{"compound": "CuHg2InS4", "space_group": "Pmn2_1", "method": "r2SCAN", "ΔE_f [eV per atom]": -0.4}
{"compound": "ScSe3", "space_group": "Cmcm", "method": "rev-vdW-DF2", "ΔE_f [eV per atom]": -1.1}
{"compound": "ordered Ta0.6Nb0.4", "space_group": "I4/mmm", "method": "r2SCAN", "ΔE_f [eV per atom]": 0.0}
{"compound": "Cr2SiB2", "space_group": "Cmmm", "method": "r2SCAN", "ΔE_f [eV per atom]": -0.3}